DFT results

With LDA, we obtain for Pb substituting for Al (site 1 of 4) in Al (P31m) (1 in 54) (remark: doubtful) a near-Fermi-level density of states (DOS, window half-width ≈ 0.4 eV) of 0.458 states/eV per atom. Calculations on Al-site Zn (Zn(Al)) in Al₃Ti₄ (Cmmm) (1/12 substitution) with r2SCAN+rVV10 yield a near-Fermi-level density of states (DOS, window half-width ≈ 0.4 eV) of 0.641 states/eV per atom. Calculations on PdMoWV (I4mm) with r2SCAN-L (remark: doubtful: the average over energy may be far from the value at the Fermi level itself, and can even change the other way) yield a near-Fermi-level density of states (DOS, window half-width ≈ 0.4 eV) of 0.721 states/eV per atom. With r2SCAN+rVV10, we obtain for neutral antisite Zr on the Ni sublattice (Zr(Ni)) in Zn₃Ni₂PtZr₃ (P31m) (27 atoms per supercell) a near-Fermi-level density of states (DOS, window half-width ≈ 0.4 eV) of 0.641 states/eV per atom. Calculations on Au₆Sr₂Ge₃ (P31m) with HSE06 yield a near-Fermi-level density of states (DOS, window half-width ≈ 0.4 eV) of 0.340 states/eV per atom. With r2SCAN+SOC, we obtain for Rh₂LaB₂N (I4/mmm) a near-Fermi-level density of states (DOS, window half-width ≈ 0.4 eV) of 0.166 states/eV per atom. With LDA, we obtain for Zr-site Y (Y(Zr)) (site 1 of 2) in Co₃ZrB₂ (R3̄m) (1/6 substitution) a near-Fermi-level density of states (DOS, window half-width ≈ 0.4 eV) of 0.608 states/eV per atom. Calculations on Au3Ag12Cu (P4/mmm) with HSEsol (remark: doubtful) yield a near-Fermi-level density of states (DOS, window half-width ≈ 0.4 eV) of 0.249 states/eV per atom. With rVV10, we obtain for S-site Br (Br(S)) in 1T-TiS₂ (12.5% Br-doped) a near-Fermi-level density of states (DOS, window half-width ≈ 0.4 eV) of 0.551 states/eV per atom. With BLYP, we obtain for La2Pd4InGe3 (P-4m2) a near-Fermi-level density of states (DOS, window half-width ≈ 0.4 eV) of 0.601 states/eV per atom. Calculations on O substituting for N in Ba2RhBiN (P4/mmm) (1 in 6) with HSEsol yield a near-Fermi-level density of states (DOS, window half-width ≈ 0.4 eV) of 0.266 states/eV per atom. With r²SCAN, we obtain for Hf3Co2Si2Ge (Cmc21) a near-Fermi-level density of states (DOS, window half-width ≈ 0.4 eV) of 0.687 states/eV per atom and a ΔE_mix vs. Cmcm Hf₃Co₂Si₃ and Cmcm Hf₃Co₂Ge₃ of 18.24 meV atom⁻¹. Calculations on Al₄Ag₃Co (C222) with TASK yield a near-Fermi-level density of states (DOS, window half-width ≈ 0.4 eV) of 0.341 states/eV per atom. Calculations on Ti substituting for Y in AlB2-type YB2 (P6/mmm) (1 in 8) with HSE06 yield a near-Fermi-level density of states (DOS, window half-width ≈ 0.4 eV) of 0.241 states/eV per atom. With r2SCAN+SOC, we obtain for Ta-site Sc (Sc(Ta)) in V₂TaTiGe₂ (P4mm) (1/4 substitution) a near-Fermi-level density of states (DOS, window half-width ≈ 0.4 eV) of 0.475 states/eV per atom. Calculations on a neutral Au vacancy defect (Vac(Au)) in AuK₂Br₄ (P4/mmm) (28 atoms per supercell) with vdW-DF3-opt2 yield a near-Fermi-level density of states (DOS, window half-width ≈ 0.4 eV) of 0.274 states/eV per atom. Calculations on a neutral Si vacancy defect (Vac(Si)) (site 4 of 6) in Si₈C₇Ge (Pmm2) (32 atoms per supercell) with r2SCAN+D3(BJ) yield a near-Fermi-level density of states (DOS, window half-width ≈ 0.4 eV) of 0.138 states/eV per atom. Calculations on Nb₃ZrN₄ (P6̄m2) with r2SCAN+SOC yield a near-Fermi-level density of states (DOS, window half-width ≈ 0.4 eV) of 0.253 states/eV per atom. With HSE06, we obtain for AlIn₂Hf₉ (P4/mmm) a near-Fermi-level density of states (DOS, window half-width ≈ 0.4 eV) of 0.658 states/eV per atom. Calculations on SnFe₂U₂ (P4/mbm) with PBEsol (remark: doubtful: the average over energy may be far from the value at the Fermi level itself, and can even change the other way) yield a near-Fermi-level density of states (DOS, window half-width ≈ 0.4 eV) of 1.439 states/eV per atom. Calculations on Y substituting for La (site 3 of 4) in La9InAl2 (P4/mmm) (1 in 18) with HSE06 yield a near-Fermi-level density of states (DOS, window half-width ≈ 0.4 eV) of 0.935 states/eV per atom. Calculations on Co4Ni2Cu (P3m1) with WC yield a near-Fermi-level density of states (DOS, window half-width ≈ 0.4 eV) of 0.989 states/eV per atom, a spin polarization around the Fermi energy of -57.38 % and a largest single-site spin moment (m_max) of 1.648 μ_B. With LDA, we obtain for Sn-site Zn (Zn(Sn)) in SnTi₃ (Pm3̄m) (25% Zn-doped) a near-Fermi-level density of states (DOS, window half-width ≈ 0.4 eV) of 1.435 states/eV per atom. Calculations on Pd₄LaSe₂ (P4₂/mnm) with TM yield a near-Fermi-level density of states (DOS, window half-width ≈ 0.4 eV) of 0.494 states/eV per atom. Calculations on Te-site Bi (Bi(Te)) in Cu₂AgSbTe₄ (I4̄2m) (1/20 substitution) with r2SCAN+SOC yield a near-Fermi-level density of states (DOS, window half-width ≈ 0.4 eV) of 0.297 states/eV per atom. With MS-B86bl, we obtain for Pb substituting for Sn in TaSn2S4Se2 (P-3m1) (1 in 8) a near-Fermi-level density of states (DOS, window half-width ≈ 0.4 eV) of 0.273 states/eV per atom. With HSE06, we obtain for VW3 (Immm) (remark: doubtful: the average over energy may be far from the value at the Fermi level itself, and can even change the other way) a near-Fermi-level density of states (DOS, window half-width ≈ 0.4 eV) of 0.351 states/eV per atom. Calculations on Ge2SSe (P3m1) with HSE06 yield a near-Fermi-level density of states (DOS, window half-width ≈ 0.4 eV) of 0.024 states/eV per atom. With HSE06, we obtain for Pt-site Zn (Zn(Pt)) in PtTiSi (P6₃mc) (1/12 substitution) a near-Fermi-level density of states (DOS, window half-width ≈ 0.4 eV) of 0.252 states/eV per atom. Calculations on A15-type V₃Ge with BEEF-vdW yield a near-Fermi-level density of states (DOS, window half-width ≈ 0.4 eV) of 1.319 states/eV per atom. With PBEsol, we obtain for Co substituting for Pt in Ti3Pt (Pm-3n) (1 in 8) a near-Fermi-level density of states (DOS, window half-width ≈ 0.4 eV) of 1.249 states/eV per atom. With HSEsol, we obtain for AlPtLaSi₂ (I4mm) a near-Fermi-level density of states (DOS, window half-width ≈ 0.4 eV) of 0.274 states/eV per atom.